DFT results

Within ωB97M-V/SMD//B3LYP-D4 with 12 explicit outer waters plus a DLPNO-CCSD(T) correction found without them, H⁺ release from C4H6O4 forming C4H5O4⁻ in aqueous medium (ligand, in any protonation state: succinate) (remark: the method's mean absolute error on like measurements is 1.0 log units) is found to have a −log Ka at 25 °C of 5.4. tantalum and nitrogen co-doped monoclinic ZrO2 (P21/c) with cation-site and anion-site dopant fractions of 12.5% and 6.25% respectively (unstressed, disorder represented by a single Zr28Ta4O60N4 quasirandom cell) was studied in r2SCAN+rVV10 (remark: not checked against measurements), where its shortest edge length of the pseudo-cubic unit cell equals 5.114 Å, its median of the three pseudocubic lattice parameters equals 5.195 Å and its max(apc, bpc, cpc) equals 5.297 Å. Ru substituting for Si at the (110) twin boundary in MnP-type NiSi (1.47 solute atoms per nm²) was studied in r2SCAN (remark: not checked against measurements), where its segregation energy at the most favorable site relative to the corresponding bulk NiSi site, negative if segregating equals -1.20 eV. The reaction Ga* + NbCl5(g) → [1 Nb in Ga's place, with 2 Cl adsorbed]* + GaCl3(g) at a top Ga atom (originally bonded to 3 O) on bare (010) surface of β-Ga2O3 (1.37 nm² slab cell) was studied in ωB97M-V//r2SCAN+rVV10 (remark: not checked against measurements; the surface is metastable, as it has a lower form), where its ΔE_rxn of the conversion equals -4.79 eV. Within HSE06, interstitial O in the Si4O5N2/Si(001) interface region (0.9 Å into the Si from interface 2, bonded to 2 Si at charge 0, Fermi level at the VBM of Si, against O2 molecules) (remark: one site in one model; not checked against measurements) is found to have a formation energy, charge state 0 of -4.29 eV. Interstitial molybdenum in wurtzite gallium nitride (lowest formation energy configuration for each q) was studied in r2SCAN (remark: not checked against measurements), where its relaxation volume of the defect with charge +2, electron chemical potential at the VBM equals 18.9 Å^3, its defect relaxation volume in charge state +2 at EF = E_CBM equals 30.4 Å^3, its change in formation energy per unit tensile biaxial strain in the (001) plane for charge state +2 with the Fermi level at the valence band maximum equals -449 meV/%, its minimum ∂E_form/∂ε over orientations, uniaxial tension along [100] with lateral relaxation, charge state +2, Fermi level at Ev equals -189 meV/% and its strain coefficient of the formation energy (tension positive) for uniaxial loading along [100] with free lateral relaxation, most positive over orientations, charge +2, Fermi level at EV equals -133 meV/%. Within HSE06-D3(BJ)//r2SCAN+rVV10, bare anatase TiO2 (101) slab (1.55 nm² slab cell) is found to have a slab VBM vs. vacuum of -8.55 eV and a LUMO energy of the slab with respect to the vacuum level of -4.58 eV. Vacancy-assisted diffusion of substitutional chromium on rhodium sites in cubic rhodium in Fm-3m (path: the lowest for long-range travel) was studied in PBEsol (remark: this method missed its lab check), where its migration energy Em at ΔV/V0 = +1.5% (hydrostatic) equals 1.561 eV, its Em under [100] uniaxial stress at -1% strain (most favourable orientation) equals 1.607 eV and its Em under [100] uniaxial stress at +1% strain (most favourable orientation) equals 1.529 eV. A zirconium dopant on a copper site in θ-copper dialuminide was studied in PBEsol (remark: not checked against measurements), where its defect relaxation volume equals 18.8 Å^3, its slope of the defect formation energy versus biaxial strain in the (001) plane (tensile positive) equals -11 meV/% and its formation energy change per unit tensile strain under [100] uniaxial stress equals -4 meV/%. Within transition-state theory on rev-vdW-DF2//r2SCAN+rVV10 (no better than guessing on published processes), the initial uptake of dicobalt hexacarbonyl tert-butylacetylene with no inhibitor on bare Ru(0001) vs. a-SiO2 (4.1 OH/nm²) (precursor partial pressure 10 Pa) (remark: this method missed its lab check on sticking probabilities; first steps on ideal surfaces, not a film's selectivity; one patch of a glass that a learned potential made; the slab has a lower form; this approach missed its lab check on selectivity; uptake on Ru(0001) may be too high; uptake on SiO2 may be too low) is found to have a log10 of the Ru(0001)/SiO2 uptake rate ratio at 250 °C of 13.1 and a log10 of the Ru(0001)/SiO2 uptake rate ratio at 350 °C of 11.7. A boron dopant on an antimony site in zinc blende gallium antimonide in F-43m (N_defect = 1e20 cm^-3, charge state -2, free-carrier scattering omitted) was studied in HSE06 (partly with r2SCAN force constants) + T-matrix and Boltzmann transport (remark: the same calculation in r2SCAN missed its lab check on dopants that give free carriers; the defect's scattering is probably a little low), where its lattice thermal conductivity at room temperature with defect scattering from force-constant changes only equals 31.1 W/m-K. Interstitial Au in 4H-SiC in P63mc was studied in r2SCAN, where its shortest Au–C bond length, q = +1 equals 1.96 Å, its shortest Au–C bond length, q = 0 equals 1.98 Å and its shortest Au–C bond length, q = -1 equals 2.05 Å. CH3CH* dissociation to CH2CH* + H* at the (110) surface of tungsten was studied in harmonic transition-state theory on optB88-vdW//rev-vdW-DF2 (remark: the same calculation in rev-vdW-DF2 missed its lab check on barriers), where its lg(k_fwd/s⁻¹) at 200 °C equals 11.7, its lg(k_fwd/s⁻¹) at 300 °C equals 11.9, its lg(k_fwd/s⁻¹) at 400 °C equals 12.1 and its base-10 logarithm of the per-site reverse rate constant in s⁻¹ at 300 °C and unit coverages equals 4.5. Within HSE06 ΔSCF on r2SCAN+rVV10 geometries, an Al atom (in C2H6Al; bonded to 2 C, and to 2 F of the surface) of reacted AlMe2Cl (split into C2H6Al (on Al and F) and Cl (on Al)) on F-covered AlN(0001) (3 F per 4 topmost Al) (adsorbate coverage of 1.00 per nm²) (remark: its lab check passed, but had no case like this; the slab has an unscreened polarization field; the slab's own field lowers the top's lines by roughly 0.55 eV against the substrate's; other products may be lower) is found to have a XPS chemical shift of Al 2p3/2 from the substrate component of 1.46 eV. a Si vacancy close to the SiO2/4H-SiC interface, SiO2 covering both polar faces of the 4H-SiC (depth 3.2 Å in 4H-SiC from interface 1, Si-face (0001) 4H-SiC/SiO2, 4-fold C-coordinated site) was studied in HSE06 (remark: one site in one model; a metastable level; the defect moves or rebonds away from this site; this method missed its lab check; includes rebonding), where its fixed-geometry +1 → 0 level above the valence-band edge of 4H-SiC equals 2.66 eV, its relaxation energy after the vertical transition from charge +1 to 0 equals 0.36 eV, its fixed-geometry 0 → +1 level above the valence-band edge of 4H-SiC equals 1.22 eV, its relaxation energy after the vertical transition from charge 0 to +1 equals 1.08 eV and its mass-weighted atomic displacement on charge capture or emission, ΔQ (+1/0) equals 11.6 amu^½ Å. Within LDA on r2SCAN+rVV10 geometries, a Pca2_1 HfO2 (001) slab in vacuum (4 cation layers) (polar axis along c, bare slab, optimized in-plane lattice constants, areas and face labels from the as-cut cell and its polarization) (remark: not checked against measurements) is found to have a total energy of the corresponding bulk phase relative to the bulk m-phase (P21/c) of 48.6 meV per cation. Within r2SCAN with semicore states, a Zn atom (bonded to 5 O at 1.93 to 2.44 Å) in amorphous In-Ga-Zn oxide (In:Ga:Zn = 3:1:2) (defect-free, quenched sample 3) (remark: such values missed their lab check; a learned potential made the glass) is found to have a C_Q(⁶⁷Zn) of -21.0 MHz. A beryllium dopant on an aluminum site in cubic aluminum phosphide (N_defect = 1e20 cm^-3, charge state -1, free-carrier scattering omitted) was studied in r2SCAN + T-matrix and Boltzmann transport (remark: this method missed its lab check on dopants that give free carriers; the defect's scattering is probably a little low), where its lattice thermal conductivity κL at 200 K equals 134 W/m-K, its lattice thermal conductivity κL at 400 K equals 60.3 W/m-K and its lattice thermal conductivity κL at 600 K equals 38.7 W/m-K. Within transition-state theory on RPBE with r2SCAN+rVV10's prefactor, a single Cu adatom at a close-packed step of Al(100) (remark: the same calculation in r2SCAN+rVV10 missed its lab check on barriers; the prefactor is assumed, and may be tenfold off) is found to have a per-path rate constant for interlayer exchange down the step at 25 °C of 180 s⁻¹, a per-path rate constant for interlayer exchange down the step at 100 °C of 22000 s⁻¹, a per-path rate constant for interlayer exchange down the step at 250 °C of 5.3e+06 s⁻¹ and a per-path rate constant for interlayer exchange down the step at 400 °C of 1.1e+08 s⁻¹. Within ωB97M-V/C-PCM//B3LYP-D4, HCl-induced aluminum–oxygen bond cleavage in [Al(OH)3–OSi(OH)3]⁻ (a molecular model of aluminum silicate) in aqueous medium (route starting with metal binding of the new group, in 1 M pre-associated etchant with 3 extra explicit solvent waters) (remark: this method missed its lab check; the metal has fewer neighbors than in many solids, so may react far more easily than its film; the metal may hold too few waters; ωB97M-V's barriers on metals are below measured ones; forms with a further bridge, which can be much lower, were left out) is found to have an effective activation Gibbs energy at 25 °C (maximum rise above the lowest preceding minimum, reactants included) of 45.7 kJ mol⁻¹ and a log10 of the pseudo-first-order Eyring rate constant per bond in s⁻¹ at 25 °C and 1 mol/L preassociated etchant of 4.8. an isolated pair of neutral Ar and Pb atoms (lowest electronic state found, relative to the separate atoms) was studied in scalar-relativistic ωB97M-V (remark: not checked against measurements), where its interatomic potential energy U(r) at r = 0.7 Å equals 713.1 eV, its interatomic potential energy U(r) at r = 0.8 Å equals 435.7 eV and its interatomic potential energy U(r) at r = 0.9 Å equals 277.1 eV. Within rev-vdW-DF2//r2SCAN+rVV10, the reaction MoCl5 → MoCl4* + Cl* at a full inhibitor layer of butylphosphonic acid (bound by BuPO3H2 → PC4H10O3* + ½ H2; 5.7 per nm²) on pristine Ru(0001) (in-plane cell area 1.57 nm²) (remark: not checked against measurements; from a constrained structure, not a true saddle; the inhibitors move aside, over an unknown barrier; the reference layer relaxed to a lower form) is found to have a transition-state energy referenced to the reactants at infinite separation of 4.41 eV and an increase in TS energy caused by the inhibitor, relative to the uninhibited surface, each at its best site of 9.49 eV. the gas-phase reaction TiCl3(NCO) → TiCl3 + NCO was studied in r2SCAN-D4//PBE0-D3(BJ) (remark: not checked against measurements), where its bond dissociation energy at 298 K (as an enthalpy) equals 407.6 kJ mol⁻¹. Within r2SCAN, N on O's site in amorphous Ga-Zn oxide (Ga:Zn = 1:1) (at an O site originally bonded to Ga at 1.83 Å, Ga at 1.88 Å, Zn at 1.99 Å) (remark: a learned potential made the glass; not checked against measurements, and a related check on crystals missed; one site in one model) is found to have a (+1/-1) thermodynamic transition level above the valence band edge of 0.73 eV.